Simulation summary

Br4ITl5 (C2/m), (001)-plane biaxial strain: +3%
functional: r²SCAN
d_max from Tl to its first coordination shell: 3.543 angstrom
(001) out-of-plane strain: -3.875 %